Simulation summary

optB88-vdW//r2SCAN+rVV10 gives MoOCl4 adsorbed on a full inhibitor layer of pyridine (bound by pyridine → C5H4N* + ½ H2; 4.7 per nm²), less one molecule per cell, on bare W(110) surface (1.48 nm² surface unit cell) (remark: not checked against measurements; the inhibitors move aside, over an unknown barrier) a molecular adsorption energy (negative if bound) of -2.32 eV.

r2SCAN+rVV10 predicts that bis(ethylcyclopentadienyl)ruthenium adsorbed on a full inhibitor layer of HCOOH (bound by HCOOH + OH* → CHO2* + H2O; 4.1 per nm²) on amorphous SiO₂ film surface with an areal OH density of 4.1/nm² (1.45 nm² surface unit cell) (remark: not checked against measurements; one patch of a glass that a learned potential made; the slab has a lower form) has a molecular adsorption energy (negative if bound) of -0.87 eV.

rev-vdW-DF2//r2SCAN+rVV10 predicts that tricarbonyl(trimethylenemethane)ruthenium adsorbed on a full inhibitor layer of 2,2,6,6-tetramethyl-3,5-heptanedione (enol) (bound by Hthd → C11H19O2* + ½ H2; 1.3 per nm²), less one molecule per cell, on bare Cu(111) (1.48 nm² cell) (remark: not checked against measurements; the inhibitors move aside, over an unknown barrier) has a molecular adsorption energy (negative if bound) of -0.68 eV.

optB88-vdW//r2SCAN+rVV10 gives HfCl4 adsorbed on a full inhibitor layer of hexanethiol (bound by HexSH → C6H13S* + ½ H2; 5.7 per nm²) on bare Ru(0001) surface (1.57 nm² surface unit cell) (remark: not checked against measurements) a molecular adsorption energy (negative if bound) of -0.40 eV.

r2SCAN+rVV10 gives HfCl4 adsorbed on a full inhibitor layer of acetic acid (bound by AcOH + OH* → C2H3O2* + H2O; 5.4 per nm²), less one molecule per cell, on amorphous Al2O3 with 7.2 OH per nm² (1.11 nm² cell) (remark: not checked against measurements; includes a rearrangement of the surface; one patch of a glass that a learned potential made; the reference layer relaxed to a lower form; the slab has a lower form) a molecular adsorption energy (negative if bound) of -1.74 eV.

r2SCAN+rVV10 predicts that H2 adsorbed on a full inhibitor layer of 3-hexyne (bound by hexyne → C6H9* + ½ H2; 2.8 per nm²) on bare TiN(100) (1.78 nm² cell) (remark: this method missed its lab check on layers' densities and losses) has a molecular adsorption energy (negative if bound) of -0.22 eV.

rev-vdW-DF2//r2SCAN+rVV10 predicts that tetrakis(dimethylamido)hafnium adsorbed on a full inhibitor layer of aniline (bound by aniline → C6H6N* + ½ H2; 2.6 per nm²) on bare Mo(110) (1.54 nm² cell) (remark: not checked against measurements) has a molecular adsorption energy (negative if bound) of -0.76 eV.

rev-vdW-DF2//r2SCAN+rVV10 predicts that PCl3 adsorbed on amorphous Si3N4 with 4.3 NH2 and 4.3 NH per nm² (1.16 nm² cell) (remark: not checked against measurements; one patch of a glass that a learned potential made; the adsorbed molecule has a nearly broken bond; the slab has a lower form) has a molecular adsorption energy (negative if bound) of -0.86 eV.

r2SCAN+rVV10 gives MoCl5 adsorbed on a full inhibitor layer of butylphosphonic acid (bound by BuPO3H2 + OH* → PC4H10O3* + H2O; 3.4 per nm²) on amorphous TiO₂ film surface with an areal OH density of 4.1/nm² (1.46 nm² surface unit cell) (remark: not checked against measurements; one patch of a glass that a learned potential made) a molecular adsorption energy (negative if bound) of -0.74 eV.

rev-vdW-DF2//r2SCAN+rVV10 predicts that H2 adsorbed on wurtzite CoO(0001) with 5.7 bridging OH per nm² (a model of cobalt's native oxide), carrying the product of MoCl5 → MoCl4* + Cl* (1.40 nm² surface unit cell) (remark: not checked against measurements; the precursor's own reaction is doubtful; this method nearly closes the oxide's gap) has a molecular adsorption energy (negative if bound) of 0.03 eV.

optB88-vdW//r2SCAN+rVV10 gives isopropanol adsorbed on amorphous HfO₂ film surface with an areal OH density of 6.7/nm² (1.19 nm² surface unit cell) (remark: not checked against measurements; one patch of a glass that a learned potential made) a molecular adsorption energy (negative if bound) of -1.25 eV.

HSE06-D3(BJ)//r2SCAN+rVV10 gives tricarbonyl(trimethylenemethane)ruthenium adsorbed on a full inhibitor layer of trimethoxy(propyl)silane (bound by Si(nPr)(OMe)3 + H* → SiC5H13O2* + CH4O; 2.3 per nm²) on hydroxylated monoclinic ZrO2(-111), with 4.5 bridging OH per nm² (1.33 nm² cell) (remark: not checked against measurements; includes a rearrangement of the surface) a molecular adsorption energy (negative if bound) of -0.58 eV.